{"formula": "0.25 ML O(hcp)/Ru(0001)-(2×2)", "case": "surface Ru atom (bonded to O and 9 Ru, and to O of the adsorbate; 1.1 Å below the adsorbate-free surface's top heavy atom) beside intact adsorbed 2,2,6,6-tetramethyl-3,5-heptanedione (enol), adsorption density 0.57 nm⁻²", "xc": "r2SCAN+rVV10", "bond length Ru-O [Å]": 2.03, "shortest bond length Ru-Ru [Å]": 2.56, "longest bond length Ru-Ru [Å]": 2.89, "bond length Ru-O (to the adsorbate) [Å]": 2.48}